Simulation summary

r2SCAN+U (on a learned potential's structures, which DFT didn't relax again where its forces were small, with any size correction from that potential's own relaxations) gives BaNiO2 (Cmcm) (remark: here with no correction for the supercell's size) an Em (Cu_i, lowest-barrier path) of 0.522 eV.
r2SCAN (on a learned potential's structures, which DFT didn't relax again where its forces were small, with any size correction from that potential's own relaxations) predicts that BaCaV4N8 (P-31m) has an Em (Cu_i, lowest-barrier path) of 0.591 eV.
r2SCAN+U (on a learned potential's structures, which DFT didn't relax again where its forces were small, with any size correction from that potential's own relaxations) gives Na2MnCr2O6 (C2/m) an Em (Cu_i, lowest-barrier path) of 0.892 eV.
r2SCAN (on a learned potential's structures, which DFT didn't relax again where its forces were small, with any size correction from that potential's own relaxations) predicts that ZnCN2 (I-42d) has an Em (Cu_i, lowest-barrier path) of 0.683 eV.
r2SCAN (on a learned potential's structures, which DFT didn't relax again where its forces were small, with any size correction from that potential's own relaxations) predicts that BaSiO3 (C2/c) has an Em (Cu_i, lowest-barrier path) of 0.604 eV.
r2SCAN+U (on a learned potential's structures, which DFT didn't relax again where its forces were small, with any size correction from that potential's own relaxations) predicts that MnGeO4 (I41md) has an Em (Cu_i, lowest-barrier path) of 0.287 eV.
r2SCAN (on a learned potential's structures, which DFT didn't relax again where its forces were small, with any size correction from that potential's own relaxations) gives cubic perovskite BaZrO3 an Em (Cu_i, lowest-barrier path) of 1.256 eV.
r2SCAN (on a learned potential's structures, which DFT didn't relax again where its forces were small, with any size correction from that potential's own relaxations) predicts that Pb2Ti3O8 (C2/m) has an Em (Cu_i, lowest-barrier path) of 0.983 eV.
r2SCAN (on a learned potential's structures, which DFT didn't relax again where its forces were small, with any size correction from that potential's own relaxations) predicts that wurtzite-derived Zn3MoN4 has an Em (Cu_i, lowest-barrier path) of 0.611 eV.
r2SCAN+U (on a learned potential's structures, which DFT didn't relax again where its forces were small, with any size correction from that potential's own relaxations) predicts that kamiokite (Fe2Mo3O8) has an Em (Cu_i, lowest-barrier path) of 0.547 eV.
r2SCAN (on a learned potential's structures, which DFT didn't relax again where its forces were small, with any size correction from that potential's own relaxations) gives Ba2PbO3 (P21/c) (ion: Cu, by: interstitial, directions: 1) an Em (Cu_i, lowest-barrier path) of 1.287 eV.
r2SCAN (on a learned potential's structures, which DFT didn't relax again where its forces were small, with any size correction from that potential's own relaxations) predicts that Ca3Ga2O6 (Pmc21) (remark: here with no correction for the supercell's size) has an Em (Cu_i, lowest-barrier path) of 1.359 eV.
r2SCAN+U (on a learned potential's structures, which DFT didn't relax again where its forces were small, with any size correction from that potential's own relaxations) gives Gd2MoO6 (C2/c) (ion: Cu, by: interstitial, directions: 1) an Em (Cu_i, lowest-barrier path) of 0.989 eV.
r2SCAN (on a learned potential's structures, which DFT didn't relax again where its forces were small, with any size correction from that potential's own relaxations) gives Ba4RuO6 (R-3c) an Em (Cu_i, lowest-barrier path) of 0.91 eV.
r2SCAN (on a learned potential's structures, which DFT didn't relax again where its forces were small, with any size correction from that potential's own relaxations) predicts that Cd3SiO5 (P4/nmm) has an Em (Cu_i, lowest-barrier path) of 0.535 eV.
r2SCAN (on a learned potential's structures, which DFT didn't relax again where its forces were small, with any size correction from that potential's own relaxations) gives AgVN2 (I-42d) an Em (Cu_i, lowest-barrier path) of 0.919 eV.
r2SCAN (on a learned potential's structures, which DFT didn't relax again where its forces were small, with any size correction from that potential's own relaxations) predicts that LiTaO2 (P63/mmc) has an Em (Cu_i, lowest-barrier path) of 0.1 eV.
r2SCAN (on a learned potential's structures, which DFT didn't relax again where its forces were small, with any size correction from that potential's own relaxations) predicts that ilmenite-type MgSnO3 (R-3) has an Em (Cu_i, lowest-barrier path) of 1.127 eV.
r2SCAN (on a learned potential's structures, which DFT didn't relax again where its forces were small, with any size correction from that potential's own relaxations) predicts that In2Si2O7 (C2/m) (ion: Cu, by: interstitial, directions: 1) has an Em (Cu_i, lowest-barrier path) of 0.63 eV.
r2SCAN (on a learned potential's structures, which DFT didn't relax again where its forces were small, with any size correction from that potential's own relaxations) predicts that Ruddlesden-Popper Ba2SnO4 (I4/mmm) (remark: here with no correction for the supercell's size) has an Em (Cu_i, lowest-barrier path) of 0.609 eV.
r2SCAN (on a learned potential's structures, which DFT didn't relax again where its forces were small, with any size correction from that potential's own relaxations) gives CaZrO3 (R3c) an Em (Cu_i, lowest-barrier path) of 0.933 eV.
r2SCAN (on a learned potential's structures, which DFT didn't relax again where its forces were small, with any size correction from that potential's own relaxations) gives LiCdVO4 (Cmcm) (ion: Cu, by: interstitial, directions: 1) an Em (Cu_i, lowest-barrier path) of 0.234 eV.
r2SCAN (on a learned potential's structures, which DFT didn't relax again where its forces were small, with any size correction from that potential's own relaxations) predicts that HfSi2O6 (C2/c) has an Em (Cu_i, lowest-barrier path) of 0.45 eV.
r2SCAN (on a learned potential's structures, which DFT didn't relax again where its forces were small, with any size correction from that potential's own relaxations) gives Ba2TbNbO6 (I4/m) an Em (Cu_i, lowest-barrier path) of 1.202 eV.